Calculated properties

- h-boron nitride, vacancy on the boron sublattice neighboring a carbon-on-boron substitution, at the measured lattice, charge -1, spin 1/2, about Cs symmetry, nucleus: N with 2 B at 1.38 to 1.40 Å, 2.52 Å from the atom with the most spin: hybrid DFT (HSE06) isotropic part of the nitrogen-14 hyperfine tensor 97.4 MHz, nitrogen-14 anisotropic hyperfine parameter (A∥ − a)/2 21.4 MHz, ¹⁴N nuclear quadrupole coupling constant -0.85 MHz, asymmetry parameter η 0.36, Voronoi atomic spin population ρ 0.433 electrons, site-projected net spin of s character (PAW sphere) 0.038 electrons
- reaction Rh(EtCp)(cod)* → Rh(cyclo[CCH2CH2CHCHCH2CH2CH])(EtCp)* + H* on Rh(100), cod: 1,5-cyclooctadiene: harmonic transition-state theory on RPBE//rev-vdW-DF2 (remark: an adsorbed state has a lower form, perhaps behind a barrier; the path may rise further; only an estimate, as no saddle converged; further bonds break past the saddle; the reactant is unbound in this method, so this means little) log₁₀ of the forward rate constant k$_{f}$ (s⁻¹) at 200 °C 11.7, log₁₀ of the forward rate constant k$_{f}$ (s⁻¹) at 300 °C 11.8, log₁₀ of the forward rate constant k$_{f}$ (s⁻¹) at 400 °C 11.9
- Mo [Im-3m], Cu-N pair (Cu on Mo's site and interstitial N), 108-site supercell, 3.52 Å apart, sharing 2 host neighbours, N beside 6 Mo: PBEsol on rescaled r2SCAN geometries (remark: not checked against measurements; the interaction reaches far, so further shells and periodic images may matter) binding energy (positive for attraction) 0.228 eV
- amorphous multicomponent oxide with In, Ga and Zn cations in a mole ratio of 10:1:1, O atom (bonded to 4 In at 2.13 to 2.35 Å), defect-free, melt-quenched sample 6: LAK on r2SCAN geometries (remark: such values missed their lab check; a learned potential made the glass; the sign means little, as η is near 1) nuclear quadrupole coupling constant C_Q of ¹⁷O -3.45 MHz